1. glassy O66.67Ti33.33, substitutional hafnium impurity at the titanium site (Hf_{Ti}), mean over sites, Fermi level at the valence band's top, against hcp Hf and ω-Ti: r2SCAN meta-GGA (remark: the same calculation in HSE06 failed its lab check; a learned potential made the glass) formation energy (charge +1) -1.24 eV, formation energy (charge 0) -1.09 eV, formation energy (charge -1) 1.80 eV
2. glassy La2O3-doped Al2O3 (15 mol% La2O3): r²SCAN+rVV10 (remark: a learned potential made the glass) mean Born charge (Al) 2.73 e, mean Born charge (La) 3.93 e, mean Born charge (O) -1.94 e
3. glassy Y2O3-HfO2-Al2O3 (molar ratio 29.8:47.3:22.9): r²SCAN+rVV10 (remark: a learned potential made the glass) electronic dielectric constant 3.77, static dielectric constant 17.1
4. glassy La2O3-ZrO2 (29.1 mol% ZrO2, balance La2O3): r²SCAN+rVV10 (remark: a learned potential made the glass) Cahill-Pohl minimum thermal conductivity at 300 K 0.75 W/(m K), Cahill-Pohl minimum thermal conductivity at high temperature 0.81 W/(m K), longitudinal speed of sound 4.65 km/s, transverse speed of sound 2.33 km/s
5. glassy Se63Si37: r²SCAN+rVV10 (remark: a learned potential made the glass) mean Born charge (Se) -1.17 e, mean Born charge (Si) 2.00 e
6. glassy Al2O3-ZrO2 (molar ratio 41.8:58.2): r²SCAN+rVV10 (remark: a learned potential made the glass) Cahill-Pohl minimum thermal conductivity at 300 K 1.3 W/(m K), Cahill-Pohl minimum thermal conductivity at high temperature 1.6 W/(m K), longitudinal speed of sound 6.96 km/s, transverse speed of sound 3.72 km/s
7. glassy SnO2-ZnO-ZrO2 (molar ratio 56:38:6): r²SCAN+rVV10 (remark: a learned potential made the glass) mean Born charge (O) -2.11 e, mean Born charge (Sn) 4.06 e, mean Born charge (Zn) 2.22 e, mean Born charge (Zr) 4.98 e
8. glassy Se55Te28Ge17: r²SCAN+rVV10 (remark: a learned potential made the glass; its conductivities tend to be high) Cahill-Pohl minimum thermal conductivity at 300 K 0.24 W/(m K), Cahill-Pohl minimum thermal conductivity at high temperature 0.24 W/(m K), longitudinal speed of sound 2.12 km/s, transverse speed of sound 1.16 km/s
9. amorphous Na2Si2O5, Cr on Si's site, mean over sites: HSE06 hybrid DFT (remark: this method missed its lab check; a learned potential made the glass; HSE06 spreads holes too much in silica; only 3 of 6 sites gave a value) vertical level above valence band (charge 0 to +1) 0.28 eV, vertical level below conduction band (charge 0 to +1) 5.00 eV
10. glassy HfO2-Al2O3-ZrO2-TiO2 (molar ratio 66.3:10.5:17.7:5.5): r²SCAN+rVV10 (remark: a learned potential made the glass; this method failed its lab check; its conductivities tend to be low) Allen-Feldman thermal conductivity at 300 K 0.858 W/(m K), thermal diffusivity at 300 K 0.341 mm²/s
11. glassy Ta2O5-doped TiO2 (7.5 mol% Ta2O5): r²SCAN+rVV10 (remark: a learned potential made the glass) Cahill-Pohl minimum thermal conductivity at 300 K 1.1 W/(m K), Cahill-Pohl minimum thermal conductivity at high temperature 1.4 W/(m K), longitudinal speed of sound 6.07 km/s, transverse speed of sound 3.22 km/s
12. amorphous In38Al29Sn17Ga16 oxide: r²SCAN+rVV10 (remark: a learned potential made the glass) mean Born charge (Al) 2.87 e, mean Born charge (Ga) 2.96 e, mean Born charge (In) 3.26 e, mean Born charge (O) -2.03 e, mean Born charge (Sn) 3.99 e
13. amorphous Ga65Zn35 oxide: r²SCAN+rVV10 (remark: a learned potential made the glass) Cahill-Pohl minimum thermal conductivity at 300 K 0.99 W/(m K), Cahill-Pohl minimum thermal conductivity at high temperature 1.1 W/(m K), longitudinal speed of sound 5.37 km/s, transverse speed of sound 2.68 km/s
14. glassy Nb2O5-SiO2 (molar ratio 43.9:56.1): r²SCAN with HSE06's shift (remark: a learned potential made the glass) calculated Tauc gap 4.468 eV, refractive index at 633 nm 1.859
15. glassy Te65Si28Se7: r²SCAN with HSE06's shift (remark: a learned potential made the glass; this method failed a lab check: Tauc gap, between like materials) calculated Tauc gap 1.237 eV
16. glassy Al0.65Ca0.19Si0.16O0.77N0.47: r²SCAN+rVV10 (remark: a learned potential made the glass; this method failed its lab check; its conductivities tend to be low) Allen-Feldman thermal conductivity (100 K) 0.501 W/(m K), Allen-Feldman thermal conductivity (150 K) 0.768 W/(m K), Allen-Feldman thermal conductivity (200 K) 0.963 W/(m K), Allen-Feldman thermal conductivity (250 K) 1.10 W/(m K), Allen-Feldman thermal conductivity (400 K) 1.33 W/(m K), Allen-Feldman thermal conductivity (500 K) 1.41 W/(m K)
17. glassy O60Sc40, substitutional fluorine impurity at the oxygen site (F_{O}): HSE06 hybrid DFT (remark: this method failed its lab check; a learned potential made the glass; the carrier often lies away from the defect) standard deviation over sites of the transition level above valence band (+1/0) 0.26 eV, standard deviation over sites of the transition level above valence band (0/-1) 0.12 eV, standard deviation over sites of the transition level above valence band (+1/-1) 0.13 eV
18. glassy MgO-Al2O3-HfO2 (molar ratio 47.9:22.7:29.4): r²SCAN+rVV10 (remark: a learned potential made the glass) mean Born charge (Al) 2.73 e, mean Born charge (Hf) 4.44 e, mean Born charge (Mg) 2.06 e, mean Born charge (O) -2.03 e
19. glassy B28C53Si19 (density 2.455 g/cm³): r²SCAN+rVV10 (remark: a learned potential made the glass; this method failed its lab check; its conductivities tend to be low) Allen-Feldman thermal conductivity (100 K) 0.476 W/(m K), Allen-Feldman thermal conductivity (150 K) 0.784 W/(m K), Allen-Feldman thermal conductivity (200 K) 1.03 W/(m K), Allen-Feldman thermal conductivity (250 K) 1.21 W/(m K), Allen-Feldman thermal conductivity (400 K) 1.53 W/(m K), Allen-Feldman thermal conductivity (500 K) 1.63 W/(m K)
20. glassy Te65Sb22Se13: r²SCAN+rVV10 (remark: a learned potential made the glass; its conductivities tend to be high) Cahill-Pohl minimum thermal conductivity at 300 K 0.23 W/(m K), Cahill-Pohl minimum thermal conductivity at high temperature 0.23 W/(m K), longitudinal speed of sound 2.21 km/s, transverse speed of sound 1.14 km/s
21. glassy As40Se10Te50: r²SCAN+rVV10 (remark: a learned potential made the glass) harmonic heat capacity (100 K) 0.190 J/(g K), harmonic heat capacity (150 K) 0.216 J/(g K), harmonic heat capacity (200 K) 0.228 J/(g K), harmonic heat capacity (250 K) 0.234 J/(g K), harmonic heat capacity (300 K) 0.237 J/(g K), harmonic heat capacity (400 K) 0.241 J/(g K)
22. glassy SiO2-Al2O3-B2O3-BaO (molar ratio 65:18.7:6.2:10): r²SCAN+rVV10 (remark: a learned potential made the glass; this method failed its lab check; its conductivities tend to be low) Allen-Feldman thermal conductivity (600 K) 1.01 W/(m K)
23. glassy Te78Se15Ga7: r²SCAN+rVV10 (remark: a learned potential made the glass) harmonic heat capacity (100 K) 0.176 J/(g K), harmonic heat capacity (150 K) 0.195 J/(g K), harmonic heat capacity (200 K) 0.203 J/(g K), harmonic heat capacity (250 K) 0.207 J/(g K), harmonic heat capacity (300 K) 0.209 J/(g K), harmonic heat capacity (400 K) 0.211 J/(g K)
24. glassy Se61Sb29Ge10: r²SCAN+rVV10 (remark: a learned potential made the glass; its conductivities tend to be high) Cahill-Pohl minimum thermal conductivity at 300 K 0.26 W/(m K), Cahill-Pohl minimum thermal conductivity at high temperature 0.26 W/(m K), longitudinal speed of sound 2.24 km/s, transverse speed of sound 1.21 km/s
25. glassy Zr0.95La0.05O1.44N0.36: r²SCAN+rVV10 (remark: a learned potential made the glass) harmonic heat capacity (100 K) 0.171 J/(g K), harmonic heat capacity (150 K) 0.268 J/(g K), harmonic heat capacity (200 K) 0.343 J/(g K), harmonic heat capacity (250 K) 0.398 J/(g K), harmonic heat capacity (300 K) 0.438 J/(g K), harmonic heat capacity (400 K) 0.487 J/(g K)
26. glassy Al2O3-SnO2-In2O3-Ga2O3 (molar ratio 26.7:47.3:15.3:10.7): r²SCAN+rVV10 (remark: a learned potential made the glass) harmonic heat capacity (500 K) 0.549 J/(g K), harmonic heat capacity (600 K) 0.571 J/(g K)
27. glassy Te53Sb26Se21: r²SCAN+rVV10 (remark: a learned potential made the glass) density 5.624 g/cm³, Young's modulus 20.963 GPa, mean coordination 2.572, mean bond length 2.803 Å, formation energy -0.020 eV/atom
28. glassy H0.5Si0.5 (density 1.932 g/cm³): r²SCAN with HSE06's shift (remark: a learned potential made the glass; this method failed a lab check: refractive index) refractive index at 633 nm 3.059
29. glassy Si0.62Ca0.38O1.22N0.27: r²SCAN+rVV10 (remark: a learned potential made the glass; this method failed its lab check; its conductivities tend to be low) Allen-Feldman thermal conductivity at 300 K 0.903 W/(m K), thermal diffusivity at 300 K 0.444 mm²/s
30. amorphous La72Sr28 oxide: r²SCAN+rVV10 (remark: a learned potential made the glass) harmonic heat capacity (500 K) 0.382 J/(g K), harmonic heat capacity (600 K) 0.388 J/(g K)
31. glassy In2O3-SnO2-SiO2 (molar ratio 42.9:34.3:22.9): r²SCAN+rVV10 (remark: a learned potential made the glass) harmonic heat capacity (100 K) 0.169 J/(g K), harmonic heat capacity (150 K) 0.247 J/(g K), harmonic heat capacity (200 K) 0.308 J/(g K), harmonic heat capacity (250 K) 0.355 J/(g K), harmonic heat capacity (300 K) 0.389 J/(g K), harmonic heat capacity (400 K) 0.434 J/(g K)
32. melt-quenched amorphous Fe68B26Ta6: r2SCAN meta-GGA (remark: a learned potential made the glass) harmonic heat capacity (500 K) 0.451 J/(g K), harmonic heat capacity (600 K) 0.460 J/(g K)